DFT results

Formula & Space group & Method & Electron mass (along b) [m_e] & Electron mass (along [101]) [m_e] & Electron mass (at 8° from [10−1]) [m_e] \\
\hline
K2MgHfSe4 & P2/m & r2SCAN+rVV10 & 0.22 & 1.1 & 28 \\